Within HSE06 hybrid DFT, orthorhombic CdZn$_{4}$Te$_{4}$S (Imm2) is found to have a calculated VBM–CBM gap of 2.0 eV.
rocksalt PbTe (Fm$\bar{3}$m) was studied in vdW-DF-cx, where its mass density equals 8.23 g/cm^3 and its energy above the convex hull of competing phases equals -218 meV/atom. As measured, it has a density of 8.164 g/cm³ (cubic, 298 K).